Simulation summary

When W2GdRbO8 in C2/c is calculated with r²SCAN, the electrons per atom (filled shells, Rb 4p) is 6.0, the band centre from the valence band top (filled shells, Rb 4p) is -8.07 eV, the electrons per atom (filled shells, Gd 5d) is 1.1, the band centre from the valence band top (filled shells, Gd 5d) is -2.57 eV, the electrons per atom (filled shells, Gd 4f) is 7.1 and the band centre from the valence band top (filled shells, Gd 4f) is -1.99 eV.
When MnLiNa2Cl6 in P1 is calculated with r2SCAN+U, the mean Bader charge (Na) is 0.89 e, the mean Bader charge (Li) is 0.92 e, the mean Bader charge (Mn) is 1.62 e and the mean Bader charge (Cl) is -0.72 e.
We ran r²SCAN on Al5Au2Ca in Immm and found that its interband ε2 (0.5 eV) is 21, its interband ε2 (0.75 eV) is 17, its interband ε2 (1 eV) is 17, its interband ε2 (1.25 eV) is 20, its interband ε2 (1.5 eV) is 26 and its interband ε2 (2 eV) is 29.
We ran r2SCAN+rVV10 on Ge2SeS in R3m and found that its hole mass (in the ab plane) is 1.5 m_e and its hole mass (along c) is 0.20 m_e.
We ran r2SCAN+rVV10 on C28H38Br2Cu2N2P2PtS2 in P-1 and found that its nearest neighbours (H–C) is 1.08 Å, its nearest neighbours (N–C) is 1.15 Å, its nearest neighbours (C–C) is 1.26 Å, its nearest neighbours (C–S) is 1.75 Å, its nearest neighbours (C–P) is 1.81 Å and its nearest neighbours (Cu–C) is 1.98 Å.
We ran r²SCAN on CuPdMgSr in R3m and found that its states at the Fermi level is 0.39 per eV per atom.
We ran r²SCAN on Ba2BiSbO6 in R-3 and found that its electrons per atom (filled shells, Sb 5s) is 0.7, its band centre from the valence band top (filled shells, Sb 5s) is -8.32 eV, its electrons per atom (filled shells, Sb 5p) is 1.1, its band centre from the valence band top (filled shells, Sb 5p) is -5.00 eV, its electrons per atom (filled shells, O 2p) is 5.2 and its band centre from the valence band top (filled shells, O 2p) is -2.71 eV.
When InPd3Ti in C2/m is calculated with r²SCAN, the nearest neighbours (Ti–Pd) is 2.62 Å, the nearest neighbours (Pd–Pd) is 2.71 Å and the nearest neighbours (Pd–In) is 2.74 Å.
When LaCaSr2Se4 in P2/m is calculated with r2SCAN+rVV10, the bulk modulus is 55 GPa.
When CrLi2P2O7 in P21 is calculated with HSE, the calculated band gap is 4.40 eV.
When Zn9Ni3Zr in C2/m is calculated with r²SCAN, the reflectance (450 nm) is 52 %, the reflectance (550 nm) is 53 %, the reflectance (633 nm) is 57 % and the reflectance (650 nm) is 58 %.
When C12H14Br2N2O4Zn in P-1 is calculated with r2SCAN+rVV10, the volume is 10.7 Å³ per atom.
When ReRb2H9 in P-62m is calculated with r²SCAN, the hydrostatic bulk modulus is 17.4 GPa.
We ran r²SCAN on LiSn2F5 in Cc and found that its mean Bader basin volume (Li) is 3.1 Å³, its mean Bader basin volume (Sn) is 21.3 Å³ and its mean Bader basin volume (F) is 14.7 Å³.
When MnPt2Zn2 in Cmmm is calculated with r²SCAN, the largest spin moment within a sphere is 4.02 μB.
We ran r²SCAN on Th11Ru12C18 in I-43m and found that its colour CIELAB (L*) is 75, its colour CIELAB (a*) is 2, its colour CIELAB (b*) is 2 and its colour CIELAB (C*) is 3.